First-principles data

β-Si3N4(10-10) (NH2: 4.5 nm⁻², NH: 4.5 nm⁻²), etch step (*N)2SiF2 + HCl(g) → (*N)SiClF2 + *NH (HCl breaking the Si-N back bond; once the site has reacted with 1 HF), cell area 1.32 nm²
functional: r²SCAN+rVV10
length of the new silicon–chlorine bond in the reaction product: 2.19 angstrom
length of the new nitrogen–hydrogen bond in the reaction product: 1.01 angstrom

Si0.5Ge0.5(100)-(2×1), with one Cl on each dimer atom, etch step Cl(g) → Cl (on its neighbour Si), with the surface's Ge-Si parted (the first reaction of Cl• near the Ge-Si dimer bond of (*Si)2(*SiCl)GeCl), near the site: one Si atom starts bonded to Cl at 2.04, Ge at 2.38, Ge at 2.39, Ge at 2.46 Å, 1.22 nm² cell
functional: r²SCAN+rVV10
remark: a structure isn't fully relaxed; its electronic state is in doubt; one random arrangement of the alloy
r(Si–Cl) for the newly formed bond, product: 2.09 angstrom